First-principles data

Task: estimate the PBEsol result for a neutral Li vacancy in ferroelectric LiNbO3 (R3c) (40-atom cell).
Answer: total magnetic moment per cell 0.998 μ_B and largest local spin magnetic moment μ_spin 0.091 μ_B